Calculations on a freestanding HfO2 membrane with (001) faces and 6 cation layers, derived from the polar oIII polymorph (Pca2_1) (bulk P ∥ c, 1 HF/face taken up in a 26 Å² cell, P+ and P− faces as cut) with r2SCAN+rVV10 (remark: not checked against measurements; the film left that phase as it relaxed, and what it became depends on the search) yield a mean bond length of F bound to 2 cations (at the polarization's positive face) of 2.13 Å, a mean Bader charge of F bound to 2 cations (at the polarization's positive face) of -0.77 e, a mean bond length of O bound to 2 cations (at the polarization's positive face) of 1.96 Å, a mean Bader charge of O bound to 2 cations (at the polarization's positive face) of -1.19 e, a mean bond length of O bound to 3 cations (at the polarization's positive face) of 2.13 Å and a mean Bader charge of O bound to 3 cations (at the polarization's positive face) of -1.33 e. Calculations on a free-standing (111) film of 5 cation layers cut from polar orthorhombic (Pca21) ZrO2 (polar axis c, with 2 × (F⁻ added on the positive face and O replaced by F on the negative face) per 46 Å² cell) with r2SCAN+rVV10 (remark: not checked against measurements) yield a mean bond length of F bound to 2 cations (at the polarization's positive face) of 2.17 Å, a mean Bader charge of F bound to 2 cations (at the polarization's positive face) of -0.79 e, a mean bond length of O bound to 3 cations (at the polarization's positive face) of 2.16 Å, a mean Bader charge of O bound to 3 cations (at the polarization's positive face) of -1.33 e, a mean bond length of O bound to 4 cations (at the polarization's positive face) of 2.19 Å and a mean Bader charge of O bound to 4 cations (at the polarization's positive face) of -1.34 e. With r2SCAN+rVV10, we obtain for a freestanding Hf0.5Zr0.5O2 membrane with (011) faces and 8 cation layers, derived from the polar oIII polymorph (Pca2_1) (polar axis c, Hf and Zr in alternate planes, with 2 × (F⁻ added on the positive face and O replaced by F on the negative face) per 37 Å² cell, faces named by its polarization as cut) (remark: not checked against measurements; the film left that phase as it relaxed, and what it became depends on the search) a mean bond length of F bound to 2 cations (at the polarization's positive face) of 2.21 Å, a mean Bader charge of F bound to 2 cations (at the polarization's positive face) of -0.78 e, a mean bond length of O bound to 3 cations (at the polarization's positive face) of 2.11 Å and a mean Bader charge of O bound to 3 cations (at the polarization's positive face) of -1.29 e.